DFT results

wurtzite AlN (P63mc), Ir on Al's site, in its lowest form at each charge by r2SCAN meta-GGA (remark: not checked against measurements) → relaxation volume of the defect with charge 0 5.7 Å^3, formation energy sensitivity to equibiaxial tensile strain in the (001) plane for the defect with charge 0, ∂E_form/∂ε -216 meV/%, ∂E_form/∂ε for [100] uniaxial loading with free lateral relaxation, tensile strain positive, charge 0 -77 meV/%